Simulation summary

## CoRu3 (No. 187)
r2SCAN results
magnetization M: 0.4 μ_B/atom